At the ωB97X-D3(BJ) level, the gas-phase ligand exchange CuCl + SiH3N(CH3)2 → Cu(N(CH3)2) + SiH3Cl shows a length of the first reactant's copper–chlorine bond undergoing reaction of 2.08 angstrom, a Mayer bond order (MBO) of the reactive Cu–Cl bond in the first reactant of 0.94, a Cu Hirshfeld charge (first reactant) of 0.42 e, a R_Si–N (reacting bond in reactant 2) of 1.72 angstrom, a Mayer bond order of the second reactant's reacting silicon–nitrogen bond of 1.11 and a Si Hirshfeld charge (reactant 2) of 0.34 e.